| Compound | Space group | System | Functional | Result |
|---|---|---|---|---|
| Pt$_2$Ni | I4$_1$/amd, no. 141 | - | GGA-PBEsol | cell volume per atom 13.7 Å³/atom |
| Sc$_2$Cr$_2$CSi$_2$ | C2/m, no. 12 | - | GGA-PBEsol | θ$_D$ from the mean sound velocity 593.5 K |
| In$_5$GaP$_4$Sb$_2$ | Pm, no. 6 | substitutional Pb impurity at the In site ($\mathrm{Pb_{In}}$) (site 1 of 5), 1 in 10 | r²SCAN | cell length a 7.471 Å; b 4.321 Å; cell length c 10.50 Å; mean dopant–neighbour distance over the 4 closest atoms 2.728 Å; relative change in volume per atom 1.960 % |
| AsSe$_2$ | - | neutral Se-site vacancy ($\mathrm{V_{Se}}$) (next to 1 As) in a sheet, 30-atom cell | GGA-PBEsol | calculated width of the largest electronic gap close to E$_F$ 0.795 eV; calculated HOMO-LUMO gap 0.795 eV |